P$_2$S$_7$ (P$\bar{1}$), point defect Cl$_{S}$ (site 3 of 7), 1/28 substitution | PBEsol+D3(BJ) | net spin moment of the cell: 1 μB | largest spin moment on one atom: 0.317 μB
Ga$_2$Te$_5$ (digallium pentatelluride) (I4/m), point defect W$_{Te}$ (4-fold site), 1/20 substitution | r2SCAN | net spin moment of the cell: 4 μB | largest spin moment on one atom: 2.922 μB
Ca$_4$Al$_6$O$_{13}$ (tetracalcium trialuminate) (I$\bar{4}$3m), point defect Rh$_{Al}$, 1/12 substitution | r2SCAN | net spin moment of the cell: 2 μB | largest spin moment on one atom: 1.160 μB
ordered Sr$_{0.25}$Ca$_{0.75}$HfO$_3$ (Pm), point defect In$_{Ca}$ (site 2 of 3), 1/6 substitution | r2SCAN | net spin moment of the cell: 1 μB | largest spin moment on one atom: 0.232 μB